PBE0-D3(BJ)//ωB97X-D3(BJ) run on reaction TeHBr(g) + e⁻ → TeBr⁺(g) + H(g) + 2e⁻ (remark: not checked against measurements) finished: thermochemical threshold energy at 0 K = 11.12 eV
ωB97M-V/SMD//B3LYP-D4 with no outer waters run on aqueous conversion of [Hg(C2H3O2)(H2O)3]⁺ (roughly trigonal bipyramidal, singlet, ligand bound by 2 carboxyl O) to [Hg(C2H3O2)(H2O)4]⁺ (square pyramidal, singlet, ligand bound by 1 carboxyl O), balanced by liquid water; ligand, in any protonation state: acetate (remark: not checked against measurements) finished: standard Gibbs energy change at 25 °C = 7.1 kJ/mol